First-principles data

The model's 37 Al atoms bonded to four O in the amorphous Al2O3 in a stack of Al2O3-on-In0.5Ga0.5As heterostructure with (110) substrate orientation was studied in PBEsol on HSE06 geometries (remark: atoms' shifts narrowly missed their lab check; one small model of the interface; the alloy is an ordered stand-in; the frozen core made Al's shifts 12% off in test molecules), where its average initial-state Al 2p core-level shift relative to the mean binding energy inside the amorphous Al2O3 equals -0.09 eV, its lowest initial-state Al 2p BE shift with respect to the average line position inside the a-Al2O3 equals -1.21 eV and its highest initial-state contribution to the aluminum 2p binding-energy shift relative to the mean line inside the a-Al2O3 equals 0.50 eV. Within ωB97M-V//ωB97X-D3(BJ), the reaction PFBr2(g) → PFBr(g) + Br(g) (remark: not checked against measurements) is found to have a bond dissociation energy at 0 K of 2.74 eV. Within ωB97M-V//r2SCAN+rVV10, H2O adsorbed on a full inhibitor layer of acetic acid (bound by AcOH + OH* → C2H3O2* + H2O; 3.9 per nm²) on amorphous Ta2O5 with 4.7 OH per nm² (1.27 nm² cell) (remark: r2SCAN+rVV10 missed its lab check on layers' densities and losses; includes a rearrangement of the surface; one patch of a glass that a learned potential made; the reference surface relaxed to a lower form; the slab has a lower form) is found to have an adsorption energy for molecular (undissociated) adsorption, negative if favourable of -1.02 eV. Within r²SCAN, the 12 O atoms (those within 4 Å of the defect) at an O vacancy (charge +2; the missing O was bonded to 2 In and 1 Ga; nearest metals Ga at 1.8 Å, In at 2.5 Å, In at 2.6 Å, In at 2.9 Å and In at 3.4 Å) in amorphous indium-gallium oxide (2:1 In:Ga) (remark: not checked against measurements; a learned potential made the glass; includes a lasting rearrangement of the glass; without the cell's charged background, about 0.2 eV higher per unit of positive charge) is found to have an average initial-state O 1s core-level binding energy shift relative to the same atoms in the defect-free structure of 0.19 eV.